According to RPBE//rev-vdW-DF2, the formation of SiH₃SiH₂SiH₂* and HCl* from Si₃H₈* and Cl* on the silicon-terminated HfSi(210) surface (indexed with b < c < a) (remark: an adsorbate has partly split; a reactant or product has no intact minimum) has an E_act vs. separately adsorbed reactants of 1.86 eV.

At the r2SCAN+rVV10//rev-vdW-DF2 level, the reaction Al(CH3)3I* + Cu* → Al(CH3)2I* + Cu(CH3)* on Al/Cu-terminated θ-CuAl2(101) (remark: the same calculation in rev-vdW-DF2 missed its lab check; the saddle is only one stage's, and another may be higher; DFT didn't follow the whole path) shows an E_act vs. separately adsorbed reactants of 0.56 eV.

At the optB88-vdW//rev-vdW-DF2 level, the surface step IrF* + H* → Ir* + HF* on an Ir(100) surface (remark: the same calculation in rev-vdW-DF2 missed its lab check; the saddle is only one stage's, and another may be higher; DFT didn't follow the whole path) shows an E_act vs. separately adsorbed reactants of 1.44 eV.

According to r2SCAN+rVV10//rev-vdW-DF2, the reaction RhCl(PF₃)₂* + Si* → Rh(PF₃)₂* + SiCl* on Rh(211) precovered with 4.5 Si per nm² (surface cell area 1.78 nm²) (remark: the same calculation in rev-vdW-DF2 missed its lab check on clean surfaces' barriers; a bond is so stretched that an adsorbate may be little more than its pieces; it may split as it lands; the slab's lower magnetic state isn't used) has an E_act vs. separately adsorbed reactants of 1.00 eV.